α-cristobalite SiO2(101) with 4.9 single silanols per nm², band of the symmetric C-H stretch of CH3 bonded to Hf (one mode per cell) at the reacting site after the step O-H* + Hf(MeCp)2Me(OMe) → O-Hf(MeCp)Me(OMe)* + MeCpH, 1.6 nm² cell by r²SCAN+rVV10 (remark: such values missed their lab check in r2SCAN+rVV10; the product may have lower forms) => harmonic frequency ω 2987 cm^-1, anharmonicity-corrected wavenumber (Morse model) 2858 cm^-1, harmonic frequency of the deuterated isotopologue (D replacing H) 2143 cm^-1